MoCu2Al (#216) | PBE | net magnetization: 0.4 μB/atom